DFT results

HfRuRhIn (F-43m), neutral Hf vacancy, 32-atom cell, from the pure elements; TM (remark: doubtful: it includes the strain energy of another functional's geometry); formation enthalpy: 5.41 eV
VHf3NbC5, film with its surfaces parallel to the (010) planes, around 9 Å in thickness, indices relative to the ordered structure's axes; PBEsol; vacuum work function: 3.88 eV
CaPb2Te3 (P-3m1, No. 164); r2SCAN+SOC; electron band mass: 0.10 m₀
Zr3RuRh2 (P-3m1, No. 164); r²SCAN; a: 4.633 Å; lattice parameter c: 5.663 Å
NiIn3 (P42/mnm, No. 136), (100) face, t_film = 6.8 Å; PBEsol; average nearest-neighbour interatomic distance: 2.594 Å; slab thickness between the outermost nuclei: 5.237 Å; minimum atomic pair distance r_min: 2.406 Å
RbPS3 (Immm, No. 71), Sn_{P}, on 1 of 8 sublattice sites; r²SCAN; ΔE_sub: 1.46 eV
BaCa4Te2Se3 (Cm); r2SCAN+SOC (remark: doubtful: it includes the strain energy of another functional's geometry); energy of mixing ΔE_mix (reference states: BaCa4Te5 and BaCa4Se5, both in space group C2/m): 22.88 meV/atom
Pt5AgZn6 (Cmmm, No. 65); PBEsol; volume: 14.1 A^3/atom
HfTiBr6 (P-31m, No. 162), H_{i}^0, periodic cell with 24 atoms; r2SCAN+D3(BJ) (remark: doubtful); density of electronic states g(E) within roughly 0.4 eV on either side of the Fermi level: 0.221 states/eV per atom
BaCu2Sb2 (P4/nmm, No. 129), (100) face, t_film = 4.6 Å; r2SCAN+SOC (remark: doubtful: it includes the strain energy of another functional's geometry); γ_surf: 0.58 J/m²
Ga5AlAs2Sb4 (Pmm2, No. 25); BEEF-vdW; calculated E_LUMO − E_HOMO: 0.181 eV
TiRh5 (Cmmm, No. 65), (100) face, t_film = 5.7 Å; r²SCAN; vacuum work function: 4.66 eV
PbSe3 (Pnma, No. 62), Sb_{Se} (2-fold site), on 1 of 24 sublattice sites; PBE0; calculated largest spacing between adjacent energy levels near the Fermi level: 0.917 eV; calculated E_LUMO − E_HOMO: 0.917 eV; total magnetic moment per cell: 1 μB; highest spin magnetic moment among all atomic sites: 0.276 μB
MgAu14Cu (P4/mmm, No. 123); HSE06; density of electronic states g(E) within roughly 0.4 eV on either side of the Fermi level: 0.245 states/eV per atom
Ba2MgAu4Ge3 (P-4m2, No. 115), Au_{Ge}^0 (4-fold site), 30-atom supercell, referenced to the pure elements; PBEsol; formation enthalpy: 0.43 eV
Sn3GeS3Se5 (P3m1, No. 156), Nb_{Sn} (site 2 of 3), on 1 of 12 sublattice sites; HSE06 (remark: doubtful: it includes the strain energy of another functional's geometry); ΔE_sub: -1.41 eV
BaSrPtSi (R3m, No. 160), (11-20) face, t_film = 10.7 Å; PET-MAD-S 1.6 (machine-learned potential); γ_surf: 0.62 J/m²
Fe4Pd5 (I4/mmm); MEAM (force field) (remark: doubtful: the cell is unstable against strain in DFT); Hill shear modulus: 45.06 GPa; VRH Young's modulus: 124.2 GPa; elastic stiffness coefficient c11: 228.4 GPa; elastic stiffness coefficient c12: 121.4 GPa; elastic stiffness coefficient c13: 156.6 GPa; elastic stiffness coefficient c33: 203.6 GPa
InFeTa2O8 (Cm, No. 8); r²SCAN; mean separation ⟨d⟩ between indium and its 6 closest neighbors: 2.148 Å; mean separation ⟨d⟩ between iron and its 6 closest neighbors: 2.080 Å
BaGa2Se4 (Cccm, No. 66), P_{Se} (site 1 of 2), on 1 of 16 sublattice sites; PBEsol; ΔE_sub: 2.28 eV
LaFeO3 (R-3c, No. 167), (11-20) face, t_film = 5.4 Å; HISS; magnetization M: 1.00 μ_B/atom
Sr8Bi3SbO2 (Amm2, No. 38); r²SCAN (remark: doubtful: a reported test of magnetic order or of stability may not show what is said of it); energy of mixing ΔE_mix (reference states: Sr4Bi2O and Sr4Sb2O, both in space group I4/mmm): -1.325 meV/atom
Sn2GeCl8 (P21/c); r²SCAN; calculated electronic band gap: 1.84 eV
BaPtIrGe2 (I-4m2), neutral Ge vacancy, 25-atom cell; HSE06; density of electronic states g(E) within roughly 0.4 eV on either side of the Fermi level: 0.266 states/eV per atom